When the (11-20) surface of V2AlC in R3m (5.8 Å film) is calculated with HSE, the mean density of states in a window of roughly ±0.2 eV centred on EF is 0.373 states/eV per atom. When V in Pm-3n is calculated with r2SCAN+D3(BJ)-ATM, the mean density of states in a window of roughly ±0.2 eV centred on EF is 1.145 states/eV per atom. When a (001)-oriented surface of Ti2Nb2C3 (titanium niobium carbide) in C2/m (thickness t = 10.5 Å) is calculated with GGA-PBEsol, the E_surf is 2.7 J/m². When Pt4Se3S in P-1 is calculated with WC (remark: doubtful: it includes the strain energy of another functional's geometry), the enthalpy of mixing ΔH_mix from the P42/m end members PtS and PtSe is 2.368 meV per atom.